According to r²SCAN+rVV10, isopropoxodimethylaluminium adsorbed on a full inhibitor layer of acetylacetone (enol) (bound by Hacac → C5H7O2* + ½ H2; 2.7 per nm²), less one molecule per cell, on pristine Cu(111) (1.48 nm² periodic slab model) (remark: not checked against measurements) has a molecular adsorption energy (negative if bound) of -1.85 eV.
At the r²SCAN ΔSCF on r²SCAN+rVV10 geometries level, a surface Ge atom (bonded to 3 Ge, and to F of the adsorbate; 0.5 Å below the adsorbate-free surface's top heavy atom) beside reacted NF3 (split into F2N (on Ge) and F (on Ge)) on p(2×2) asymmetric-dimer reconstruction of clean Ge(100) (adsorbate coverage of 0.78 per nm²) (remark: a 3p hole stands in for the 3d one; other products may be lower) shows a core-level Ge 3d5/2 binding energy (from the vacuum level of the adsorbate-free surface, calibrated to one measured line) of 34.56 eV, a core-level Ge 3d5/2 binding-energy shift (relative to the substrate's own line) of 0.76 eV, an initial-state part of the Ge 3d5/2 shift (relative to the substrate's own line) of 0.46 eV and a final-state (screening) part of the Ge 3d5/2 shift (relative to the substrate's own line) of 0.30 eV.
At the transition-state theory on ωB97M(2)//PBE0-D3(BJ) level, the gas-phase reaction Ta(NtBu)(NEt2)3 + HF → Ta(NtBu)F(NEt2)2 + HNEt2 (remark: not checked against measurements; the reactants first form a complex; the barrier from the reactants' complex may be much higher) shows a log10 of the rate per molecule in s⁻¹ under 100 Pa of the co-reactant (200 °C) of 5.3, a log10 of the rate per molecule in s⁻¹ under 100 Pa of the co-reactant (300 °C) of 4.8 and a log10 of the rate per molecule in s⁻¹ under 100 Pa of the co-reactant (400 °C) of 4.4.
According to DFT (r2SCAN), S on O's site in α-Al2O3 (R-3c) (net spin 1 μB at charge +3 and 0 μB at charge +2, in a metastable form at charge +3) (remark: one charge is never the lowest (negative U); one charge would lose its carrier to a band; from an extrapolated curve; such barriers missed their lab check, and real ones can be far lower) has a Marcus capture barrier (hole capture at charge +2) of 0.43 eV.